Simulation summary

Compound  Space group  Case  Functional  Remark  A_iso(²⁵Mg) [MHz]  ²⁵Mg axial hyperfine parameter b (A∥ = a + 2b) [MHz]
rock-salt MgO  -  nearest-neighbor N(O)–Ti(Mg) pair, charge 0, spin 1/2, about C4v symmetry, nucleus: Mg with 5 O at 2.09 to 2.14 Å and 1 N at 2.12 Å, 2.91 Å from the atom with the most spin, mean of 4 alike  r²SCAN on HSE06 geometries  the isotropic part lacks core polarization  0.48  -0.17
ZrHfO₄  Pc, #7  nearest-neighbor Mg(Hf)–Hᵢ pair, polar orthorhombic phase, Hf and Zr in alternate (001) planes, charge 0, spin 1/2, about C1 symmetry, nucleus: Mg with 7 O at 2.06 to 2.36 Å and 1 H at 2.14 Å, part of the defect, 2.1 Å from the atom with the most spin  r²SCAN on HSE06 geometries  this charge is never the stable one; the isotropic part lacks core polarization  2.79  -0.18
wurtzite AlN  -  nearest-neighbor Mg(Al)–Mg(Al) pair, charge -1, spin 1/2, about Cs symmetry, nucleus: Mg with 4 N at 1.99 to 2.14 Å, part of the defect, 2.14 Å from the atom with the most spin  DD-PBE0 on HSE06 geometries  the isotropic part lacks core polarization  4.98  -1.77